When one Mg atom on free-standing monolayer 1T-HfSe2 with two Se vacancies, one in each face and as close as they can be (where it lands, in a periodic sheet of 46 atoms) is calculated with r²SCAN+rVV10 (remark: the spin state depends on the k-mesh), the highest occupied eigenvalue aligned to the electrostatic vacuum potential on the atom's side is -4.61 eV and the lowest unoccupied level relative to vacuum on the atom side is -4.47 eV.
When single Nb atom on freestanding monolayer 1H-WSe$_{2}$ with an O_Se substitutional defect in the upper face (adatom arriving from the upper side, at its relaxed position, 81-atom periodic layer) is calculated with r²SCAN+rVV10, the highest occupied eigenvalue aligned to the electrostatic vacuum potential on the atom's side is -4.01 eV and the lowest unoccupied level relative to vacuum on the atom side is -3.63 eV.
When one Re atom on free-standing monolayer 1H-MoS2 with O in place of both S atoms of one column (where it lands, in a periodic sheet of 81 atoms) is calculated with HSE06+rVV10 on r²SCAN+rVV10 geometries, the highest occupied eigenvalue aligned to the electrostatic vacuum potential on the atom's side is -5.52 eV and the lowest unoccupied level relative to vacuum on the atom side is -4.30 eV.
When one Sc atom on free-standing pristine monolayer 1T-HfSe2 (where it lands, in a periodic sheet of 48 atoms) is calculated with r²SCAN+rVV10 (remark: the spin state depends on the k-mesh), the highest occupied eigenvalue aligned to the electrostatic vacuum potential on the atom's side is -4.45 eV and the lowest unoccupied level relative to vacuum on the atom side is -4.21 eV.
When Sr adatom on suspended single-layer 1H-MoS$_{2}$ with a single Nb_Mo substitution (initial adsorption site, periodic layer of 81 atoms per supercell) is calculated with HSE06+rVV10 on r²SCAN+rVV10 geometries (remark: the spin state depends on the k-mesh), the highest occupied eigenvalue aligned to the electrostatic vacuum potential on the atom's side is -3.15 eV and the lowest unoccupied level relative to vacuum on the atom side is -2.87 eV.
We ran r²SCAN+rVV10 on single Pb atom on freestanding 1H-MoTe$_{2}$ monolayer with one Te vacancy in the top Te layer (adatom arriving from the upper side, at its relaxed position, 62-atom periodic layer) and found that its highest occupied eigenvalue aligned to the electrostatic vacuum potential on the atom's side is -4.97 eV and its lowest unoccupied level relative to vacuum on the atom side is -4.36 eV.
We ran r²SCAN+rVV10 on one Ca atom on free-standing monolayer 1H-MoSe2 with O in place of one Se of the upper face (where it lands from above, in a periodic sheet of 81 atoms) and found that its highest occupied eigenvalue aligned to the electrostatic vacuum potential on the atom's side is -3.55 eV and its lowest unoccupied level relative to vacuum on the atom side is -3.37 eV.
When one Mn atom on free-standing monolayer h-BN with a single B vacancy, at 4% biaxial tension (initial adsorption site, periodic layer of 71 atoms per supercell) is calculated with HSE06+rVV10 on r²SCAN+rVV10 geometries, the highest occupied eigenvalue aligned to the electrostatic vacuum potential on the atom's side is -5.68 eV and the lowest unoccupied level relative to vacuum on the atom side is -3.59 eV.
We ran HSE06+rVV10 on r²SCAN+rVV10 geometries on one V atom on free-standing monolayer 1H-WSe2 with two neighbouring empty Se columns (where it lands, in a periodic sheet of 77 atoms) and found that its highest occupied eigenvalue aligned to the electrostatic vacuum potential on the atom's side is -5.27 eV and its lowest unoccupied level relative to vacuum on the atom side is -4.20 eV.
When single Cs atom on freestanding h-BN monolayer with a 21.8° tilt grain boundary of pentagon-heptagon (5-7) pairs containing N-N bonds (adatom arriving from the upper side, at its relaxed position, 96-atom periodic layer) is calculated with r²SCAN+rVV10 (remark: the cell has a second, opposite boundary), the highest occupied eigenvalue aligned to the electrostatic vacuum potential on the atom's side is -2.31 eV and the lowest unoccupied level relative to vacuum on the atom side is -2.25 eV.